Computed values

Q: What does HSE06+D3(BJ) give for C10H24N2O4 (space group C2/m)?
A: The computed smallest direct gap is 5.403 eV.

Q: What does DFT-r2SCAN give for Sc3Ag3CrSe8 (space group R-3m)?
A: The mass density is 5.593 g/cm3, the average nearest-neighbor distance is 2.668 Å, the length of lattice vector a is 7.699 Å, the unit-cell parameter c is 19.82 Å and the mean bond length between the Cr site and its 6 nearest neighbours is 2.585 Å.

Task: estimate the HSE06+D3(BJ) result for C8H18N4O6 (space group P21/c, monoclinic) (at 1 GPa) (remark: doubtful).
Answer: directionally averaged hole effective mass (harmonic mean) 6.558 m_e

Q: What does mBEEF give for BaPb3 (space group Pm-3m)?
A: The volume per atom is 33.0 Å^3/atom.

Q: What does HISS give for Sm4SbSe3 (space group I4/mmm)?
A: The computed bandgap energy is 0.00 eV.

Q: What does DFT-PBEsol give for CuMoTi6 (space group Pmmm, orthorhombic)?
A: The lowest q = 0 optical phonon frequency ν_opt (minus sign if imaginary) is 115.2 1/cm.

Q: What does SevenNet-l3i5 (machine-learned potential) give for LaO2Zr (space group R-3m, rhombohedral)?
A: The C44 is 54.07 GPa, the Poisson's ratio νH in the Hill approximation is 0.369, the polycrystalline longitudinal elastic wave velocity vl is 6.022 km s⁻¹, the polycrystalline shear wave velocity is 2.744 km s⁻¹ and the θD from elastic constants is 373.6 K.

Task: estimate the PET-OMAD-S (machine-learned potential) result for CuPtSn6 (space group R-3, rhombohedral).
Answer: lowest q = 0 optical phonon frequency ν_opt (minus sign if imaginary) 47.65 1/cm

Q: What does DFT (LDA) give for CoCu4Ni3 (space group P-4m2, tetragonal)?
A: The orbital magnetic moment of the most magnetic element is 0.100 μB, the Poisson's ratio νH in the Hill approximation is 0.331, the polycrystalline longitudinal elastic wave velocity vl is 5.852 km s⁻¹, the polycrystalline shear wave velocity is 2.941 km s⁻¹ and the θD from elastic constants is 449.4 K.

Q: What does vdW-DF give for HfNi3PdSb4Ti2 (space group Pm, monoclinic) (remark: doubtful: it includes the strain energy of another functional's geometry)?
A: The E_f is -0.31 eV atom⁻¹.

Task: estimate the DFT-HSE06 result for B2GaO6Sc (space group R-3, rhombohedral).
Answer: mass density 4.157 g/cm3, average nearest-neighbor distance 1.511 Å, length of lattice vector a 4.653 Å, unit-cell parameter c 14.85 Å and mean bond length between the Ga site and its 6 nearest neighbours 1.994 Å

Task: estimate the DFT-PBEsol result for Fe2NiSi (space group P4/mmm, tetragonal).
Answer: lowest q = 0 optical phonon frequency ν_opt (minus sign if imaginary) 171.4 1/cm